[r2SCAN + T-matrix and Boltzmann transport] 4H-SiC, arsenic dopant on a silicon site, 4H, Si(k) site, q = +1, free-carrier scattering neglected, directionally averaged (remark: this method missed its lab check on dopants that give free carriers; the defect's scattering is probably a little low): defect density required to reduce the lattice thermal conductivity by 10% at room temperature = 6.5e+18 cm^-3, defect density required to reduce the lattice thermal conductivity by 50% at room temperature = 1.2e+20 cm^-3